When AuIn3As2Te2 in P-4m2, No. 115 (at 4 GPa) is calculated with HISS, the computed minimum direct band gap is 0.493 eV. When BaPbWO6 in P312, No. 149 is calculated with hybrid DFT (HSE06), the computed band gap is 2.64 eV. We ran PET-OMat-S (machine-learned potential) on MgSiO3 in Ibam and found that its frequency of the lowest Γ-point optical mode (negative values denote imaginary frequencies) is 23.95 cm-1. When Ti2TaW3 in P3m1, No. 156 is calculated with M06-SX, the near-Fermi-level density of states (DOS, window half-width ≈ 0.2 eV) is 0.463 states/eV per atom. We ran DFT (r2SCAN) on LiAlSiO4 in I-4, No. 82 and found that its mean κ_lat (T = 300 K) is 14.10 W/m·K, its lattice thermal conductivity κ⊥ (normal to c) at 300 K is 13.14 W/m·K, its lattice thermal conductivity parallel to c (300 K) is 16.03 W/m·K and its average κL at 300 K (isotopically pure) is 14.27 W/m·K. When Zn5Ag in P4/mmm, No. 123 (on the lattice of Au5Ag) is calculated with hybrid DFT (HSE06), the computed band gap is 0.00 eV. We ran PET-OMAD-S (machine-learned potential) on Ba2AlTaO6 in Fm-3m, No. 225 and found that its G_VRH is 97.29 GPa, its Young's modulus E in the Hill approximation is 244.8 GPa, its elastic stiffness c11 is 260.2 GPa, its elastic stiffness c12 is 122.6 GPa, its elastic stiffness c44 is 122.8 GPa and its highest Γ-point phonon frequency of the simulation cell is 769.3 cm-1. When FeIr3 in P2/m is calculated with DFT (r2SCAN), the atomic volume is 13.8 A^3/atom. We ran DD-r2SCANH on ordered AlAs0.5Sb0.5 in I-42d, No. 122 (+2.4% biaxial strain in the (001) plane) and found that its computed minimum direct band gap is 1.673 eV. We ran HSEsol on Ru2IrSi3 in P4/mmm, No. 123 and found that its computed band gap is 0.00 eV. When Cu2GaPSe4 in I-42m, No. 121 is calculated with DFT-LDA, the E_f is -0.14 eV/atom. When Sc6YInO12 in R-3 is calculated with hybrid DFT (HSE06), the frequency of the lowest Γ-point optical mode (negative values denote imaginary frequencies) is 116.6 cm-1. When LiVF6 in C2/m, No. 12 (-1.2% uniaxial strain along [001]) is calculated with Hartree-Fock, the computed band gap is 14.87 eV. When Gd2Ni2Si5Ge in Amm2, No. 38 is calculated with optB88-vdW+U, the near-Fermi-level density of states (DOS, window half-width ≈ 0.2 eV) is 0.280 states/eV per atom, the spin polarization near the Fermi level is 9.02 % and the largest on-site spin moment is 6.889 μ_B. We ran HSE06+BSE on LiIO3 in P63 and found that its electron–hole binding energy of the lowest direct excitonic state is 1.117 eV, its spectral position of the lowest-energy bright exciton is 4.220 eV and its RI at 589 nm (incl. excitons) is 2.079. In experiments on it, the refractive index is 1.86 (single crystal). When HfNbIn in I4mm, No. 107 is calculated with HSE03, the near-Fermi-level density of states (DOS, window half-width ≈ 0.2 eV) is 0.881 states/eV per atom and the mean magnitude of the group velocity on the Fermi surface is 2.593 10⁵ m/s.